With r²SCAN, we obtain for RuV₂ (space group C2/m) a real permittivity ε′ at 633 nm of 3.6 and an Im(ε) at 633 nm of 32.